DFT results

When wurtzite AlN with B on 25% of the cation sites, with the dopants confined to every second basal plane (stress-free, Al36B12N48 cell) is calculated with DFT-PBEsol, the piezoelectrically stiffened longitudinal sound velocity along the c axis is 11.49 km/s.
We ran ωB97M-V//ωB97X-D3(BJ) on gaseous SiEt2Cl (name: chlorodiethylsilicon) and found that its adiabatic EA is 1.69 eV.